Simulation summary

r²SCAN gives Al₃FeSc₄ (No. 123) ((001) plane strained biaxially by +2.4%, remaining dimensions unchanged) a mean nearest-neighbour (NN) spacing of 2.892 Å, a shortest Al–neighbor distance in the first coordination shell of 2.957 Å and a longest center-to-vertex distance in the Al coordination polyhedron of 3.676 Å.
GGA-PBEsol predicts that Cu7Pb (I4/mmm) (on the lattice of Fe7Pb) has a mean nearest-neighbour (NN) spacing of 2.464 Å and a first-shell ⟨d⟩ at the Cu site of 2.622 Å.
GGA-PBEsol gives AuRh₃ (No. 221) (at the lattice parameters of Pt₃Au) a mean nearest-neighbour (NN) spacing of 2.797 Å and a mean distance between the rhodium site and the 12 closest atoms of 2.797 Å.
GGA-PBEsol predicts that FePdSrAs₂ (No. 22) (+2.4% [001] uniaxial strain, lateral dimensions fixed) has a mean nearest-neighbour (NN) spacing of 2.625 Å, a shortest Sr–neighbor distance in the first coordination shell of 3.318 Å and a longest center-to-vertex distance in the Sr coordination polyhedron of 3.535 Å.
HSE predicts that CsRbAgAs (P21/m) (on the lattice of CsRbAgSb) has a mean nearest-neighbour (NN) spacing of 3.189 Å and a mean distance between the arsenic site and the 2 closest atoms of 2.573 Å.
GGA-PBEsol gives Ga₂Au₂Ni₃ (No. 12) (at the lattice parameters of Pd₃Au₂Ga₂) a mean nearest-neighbour (NN) spacing of 2.547 Å and a first-shell ⟨d⟩ at the Ni site of 2.724 Å.
HSE gives RbCs₂AsF₆ (No. 225) ((110) plane strained biaxially by +2.4%, remaining dimensions unchanged) a mean nearest-neighbour (NN) spacing of 2.394 Å, a shortest Rb–neighbor distance in the first coordination shell of 2.746 Å and a longest center-to-vertex distance in the Rb coordination polyhedron of 2.792 Å.
GGA-PBEsol gives Li₃Ge (No. 225) (remark: doubtful) a mean nearest-neighbour (NN) spacing of 2.667 Å, a unit cell dimension a of 6.160 Å and a mean distance between the lithium site and the 8 closest atoms of 2.667 Å.
HSE06+D3 predicts that AlGa₇TeSe₇ (No. 156) (+1% [11̄00] uniaxial strain, lateral dimensions fixed) has a mean nearest-neighbour (NN) spacing of 2.470 Å, a shortest Te–neighbor distance in the first coordination shell of 2.595 Å and a longest center-to-vertex distance in the Te coordination polyhedron of 2.599 Å.
r2SCAN+rVV10 predicts that Sn₃In₂S₃Te₃ (No. 160) (at the lattice parameters of In₂Ge₃S₃Te₃) has a mean nearest-neighbour (NN) spacing of 2.755 Å and a mean distance between the tin site and the 3 closest atoms of 2.720 Å.
GGA-PBEsol gives NpCuPO (P4/nmm) (+2.4% uniaxial strain along [001], other dimensions held) a mean nearest-neighbour (NN) spacing of 2.319 Å, a shortest O–neighbor distance in the first coordination shell of 2.277 Å and a longest center-to-vertex distance in the O coordination polyhedron of 2.277 Å.
GGA-PBEsol predicts that MnNaAsO₄ (No. 82) (up-up-down spin configuration) has a mean nearest-neighbour (NN) spacing of 1.849 Å.
HSE06+D3 gives Al₄GaInSe₆ (No. 8) ([010]–[001] shear strain: +2.25%) a mean nearest-neighbour (NN) spacing of 2.448 Å, a shortest Ga–neighbor distance in the first coordination shell of 2.490 Å and a longest center-to-vertex distance in the Ga coordination polyhedron of 2.506 Å.
r²SCAN predicts that Sn₃SeTe₂ (No. 164) (at the lattice parameters of Ge₃SeTe₂) has a mean nearest-neighbour (NN) spacing of 2.964 Å and a first-shell ⟨d⟩ at the Sn site of 2.979 Å.
r²SCAN gives V₂NiCoAs₄ (No. 164) (at the lattice parameters of CoNiV₂P₄) a mean nearest-neighbour (NN) spacing of 2.299 Å and a mean distance between the arsenic site and the 6 closest atoms of 2.335 Å.
rVV10 gives Ti2SSe3 (Pmm2) (on the lattice of V2SSe3) a mean nearest-neighbour (NN) spacing of 2.512 Å and a mean distance between the titanium site and the 6 closest atoms of 2.524 Å.
r²SCAN gives Cu₂Ni₃Ag (No. 164) (at the lattice parameters of CoNi₃Cu₂) a mean nearest-neighbour (NN) spacing of 2.444 Å and a mean distance between the silver site and the 12 closest atoms of 2.502 Å.
HSE predicts that ScCdPS (No. 160) (at the lattice parameters of CdInPS) has a mean nearest-neighbour (NN) spacing of 2.504 Å and a mean distance between the scandium site and the 4 closest atoms of 2.525 Å.
r²SCAN gives kesterite-type ZnCu₂GeTe₄ (+1.5% [001] uniaxial strain, lateral dimensions fixed) a mean nearest-neighbour (NN) spacing of 2.593 Å, a shortest Te–neighbor distance in the first coordination shell of 2.568 Å and a longest center-to-vertex distance in the Te coordination polyhedron of 2.658 Å.
r²SCAN predicts that VNb₂TaN₄ (No. 25) ((001) plane strained biaxially by +3%, remaining dimensions unchanged) has a mean nearest-neighbour (NN) spacing of 2.204 Å, a shortest V–neighbor distance in the first coordination shell of 2.197 Å and a longest center-to-vertex distance in the V coordination polyhedron of 2.215 Å.
HSE gives wurtzite-stannite HgCu₂GeS₄ ((010) plane strained biaxially by +2.25%, remaining dimensions unchanged) a mean nearest-neighbour (NN) spacing of 2.321 Å, a shortest Ge–neighbor distance in the first coordination shell of 2.250 Å and a longest center-to-vertex distance in the Ge coordination polyhedron of 2.262 Å.
r²SCAN predicts that Ru₇Ir (No. 225) ([110]–[001] shear strain: +2.25%) has a mean nearest-neighbour (NN) spacing of 2.664 Å, a shortest Ir–neighbor distance in the first coordination shell of 2.664 Å and a longest center-to-vertex distance in the Ir coordination polyhedron of 2.707 Å.
r²SCAN gives Ti5In4 (I4/mmm) (+6.75% shear strain between [100] and [001]) a mean nearest-neighbour (NN) spacing of 2.804 Å, a shortest In–neighbor distance in the first coordination shell of 2.843 Å and a longest center-to-vertex distance in the In coordination polyhedron of 3.467 Å.
r²SCAN predicts that In₂NiIrMg₄ (No. 187) (at the lattice parameters of Mg₄IrPtIn₂) has a mean nearest-neighbour (NN) spacing of 2.707 Å and a mean distance between the nickel site and the 11 closest atoms of 2.890 Å.